{"formula": "potassium thallium molybdenum fluoride KTl2MoF6", "sg": "Fm-3m, cubic", "xc": "r²SCAN", "theoretical density [g/cm^3]": 5.92, "signed distance to the hull of all other phases (positive above) [meV per atom]": 5, "cohesive energy (E_coh) [eV atom⁻¹]": 4.03, "experimental value": "density 6 g/cm³ (elpasolite, powder)"}
{"formula": "Na3Mn2Sb3O12", "sg": "P1, triclinic", "xc": "r2SCAN+U", "theoretical density [g/cm^3]": 5.06, "signed distance to the hull of all other phases (positive above) [meV per atom]": 28}
{"formula": "Na3Co(BO3)2", "sg": "P-1, triclinic", "xc": "PBEsol", "theoretical density [g/cm^3]": 3.43}
{"formula": "lead iron bromide PbFeBr4", "sg": "C2/m, monoclinic", "xc": "r2SCAN+U+rVV10", "theoretical density [g/cm^3]": 5.29, "signed distance to the hull of all other phases (positive above) [meV per atom]": 53}
{"formula": "TaZnAl", "sg": "Cmcm", "xc": "r²SCAN", "theoretical density [g/cm^3]": 10.14, "signed distance to the hull of all other phases (positive above) [meV per atom]": -77, "cohesive energy (E_coh) [eV atom⁻¹]": 4.68, "density of states at the Fermi level [per eV per atom]": 0.18}
{"formula": "titanium rhenium silicide TiReSi4", "sg": "P6222, hexagonal", "xc": "r²SCAN", "theoretical density [g/cm^3]": 7.26, "signed distance to the hull of all other phases (positive above) [meV per atom]": 44, "cohesive energy (E_coh) [eV atom⁻¹]": 5.57, "density of states at the Fermi level [per eV per atom]": 0.52}
{"formula": "RbBiP2O7", "sg": "P1, triclinic", "xc": "r²SCAN", "theoretical density [g/cm^3]": 4.33, "signed distance to the hull of all other phases (positive above) [meV per atom]": 37, "cohesive energy (E_coh) [eV atom⁻¹]": 4.91}
{"formula": "BaLaO2Br", "sg": "Cmmm, orthorhombic", "xc": "r2SCAN+D3", "theoretical density [g/cm^3]": 5.35, "signed distance to the hull of all other phases (positive above) [meV per atom]": 49}